When Si substituted at Ni sites of the NiAl(110)/wurtzite AlN(000-1) coincidence interface, N-terminated on the AlN side (most stable site, solute coverage 1 atom per 0.93 nm², 8:11 coincidence cell, 12.4° rotation, AlN strained 3.7% and -2.7%) is calculated with r2SCAN meta-GGA (remark: an idealized interface, with no sites tried inside the AlN), the r_min(Si–Ni) measured from the solute is 2.29 angstrom, the r_min(Si–Al) measured from the solute is 2.66 angstrom, the Bader charge of the silicon solute is -0.01 e and the Voronoi volume of the Si solute is 11.5 Å^3.